r2SCAN+rVV10 gives monoclinic Ga2I8Sr (C2/m) a n(Ga 4s) per atom summed over filled states of 1.1, a DOS-weighted average of E − E_VBM over occupied Ga 4s states of -6.67 eV, a n(Ga 4p) per atom summed over filled states of 1.8, a n(I 5p) per atom summed over filled states of 5.3 and a DOS-weighted average of E − E_VBM over occupied I 5p states of -1.22 eV.
r2SCAN+rVV10 gives orthorhombic ordered Cs0.2Rb0.8H (Immm) a n(Cs 5p) per atom summed over filled states of 6.0, a DOS-weighted average of E − E_VBM over occupied Cs 5p states of -8.17 eV, a n(Rb 4p) per atom summed over filled states of 6.0, a DOS-weighted average of E − E_VBM over occupied Rb 4p states of -10.62 eV, a n(H 1s) per atom summed over filled states of 1.6 and a DOS-weighted average of E − E_VBM over occupied H 1s states of -0.55 eV.
DFT (r2SCAN) predicts that tetragonal AlCaLa2 (P4/mmm) has a n(La 5d) per atom summed over filled states of 2.4, an occupied La 5d band centre relative to E_F of -1.18 eV, a n(La 4f) per atom summed over filled states of 0.1, an occupied La 4f band centre relative to E_F of -0.82 eV, a n(Al 3p) per atom summed over filled states of 1.9 and an occupied Al 3p band centre relative to E_F of -1.46 eV.
DFT (r2SCAN) gives monoclinic InIrLa2Zn (P21/m) a n(Zn 3d) per atom summed over filled states of 9.9, an occupied Zn 3d band centre relative to E_F of -7.23 eV, a n(In 5s) per atom summed over filled states of 1.3, an occupied In 5s band centre relative to E_F of -5.40 eV, a n(In 5p) per atom summed over filled states of 2.6 and an occupied In 5p band centre relative to E_F of -1.55 eV.
DFT (r2SCAN) predicts that monoclinic CuO9P2Zn3 (C2/m) has a n(Cu 3d) per atom summed over filled states of 9.2, a DOS-weighted average of E − E_VBM over occupied Cu 3d states of -1.91 eV, a n(Zn 3d) per atom summed over filled states of 9.9, a DOS-weighted average of E − E_VBM over occupied Zn 3d states of -4.67 eV, a n(P 3p) per atom summed over filled states of 1.0 and a DOS-weighted average of E − E_VBM over occupied P 3p states of -6.04 eV.
DFT (r2SCAN) predicts that orthorhombic IrLaNi4 (Cmmm) has a n(Ir 5d) per atom summed over filled states of 8.1 and an occupied Ir 5d band centre relative to E_F of -2.83 eV.
r2SCAN+rVV10 gives orthorhombic Fr3InP2 (Ibam) a n(In 5s) per atom summed over filled states of 1.1, a DOS-weighted average of E − E_VBM over occupied In 5s states of -5.33 eV, a n(In 5p) per atom summed over filled states of 1.8, a n(P 3p) per atom summed over filled states of 4.3 and a DOS-weighted average of E − E_VBM over occupied P 3p states of -1.12 eV.
DFT (r2SCAN) gives orthorhombic Cu5In7La (Imm2) a n(In 5s) per atom summed over filled states of 1.1, an occupied In 5s band centre relative to E_F of -5.94 eV, a n(In 5p) per atom summed over filled states of 2.2 and an occupied In 5p band centre relative to E_F of -3.68 eV.